DFT results

- Cd2MgZn3O6 (Cm): SCAN+rVV10 (remark: doubtful: it includes the strain energy of another functional's geometry) formation energy -1.7 eV atom⁻¹